Calculated properties

Q: What does SCAN+rVV10 give for SrIr2Si2(1 0 0) (space group No. 129) (thickness t = 4.1 Å) (remark: doubtful)?
A: The density of electronic states g(E) within roughly 0.2 eV on either side of the Fermi level is 0.346 states/eV per atom.

Task: estimate the DFT-r2SCAN result for a neutral Sn vacancy (V_Sn) (site 2 of 2) in Pd3Ni3Ag2Sn4 (space group No. 10) (24-atom supercell, referenced to the pure elements).
Answer: formation energy E_f 1.82 eV

Task: estimate the DFT (LDA) result for Si on the As site (Si_As) in Sb4AsTe7 (space group No. 164) (site fraction 1/4).
Answer: density of electronic states g(E) within roughly 0.4 eV on either side of the Fermi level 0.352 states/eV per atom

Q: What does r²SCAN+D3(BJ) give for Ta6Te3S (space group No. 38)?
A: The density of electronic states g(E) within roughly 0.4 eV on either side of the Fermi level is 0.561 states/eV per atom and the energy of mixing ΔE_mix (reference states: Ta3Te2 and Ta3S2, both in space group I4/mmm) is 11.43 meV per atom.